With r2SCAN meta-GGA, we obtain for a Ga atom (bonded to 5 O; 3.88 Å from the defect) at an O vacancy (charge 0; the missing O was bonded to 1 In and 3 Zn; nearest metals In at 1.6 Å, Zn at 1.8 Å, Zn at 2.2 Å, Zn at 2.6 Å and In at 3.2 Å) in amorphous InGaZnO4 (remark: such values missed their lab check; a learned potential made the glass; the sign means little, as η is near 1) a ⁷¹Ga QCC (C_Q) of 15.7 MHz and a quadrupole asymmetry parameter η of 0.96.